Mn2FeCo3Ni6 (Pmm2) (+0.8% biaxial strain in the (001) plane) was studied in MEAM (force field), where its energy relative to the unstrained cell equals 1.071 meV/atom and its mean in-plane stress, positive in tension equals 1.886 GPa.

Within SevenNet-0+D3(BJ) (machine-learned potential), TiSi3O8 (C2/m) (+1.5% biaxial strain in the (010) plane) is found to have an energy relative to the unstrained cell of 5.412 meV/atom and a mean in-plane stress, positive in tension of 6.535 GPa.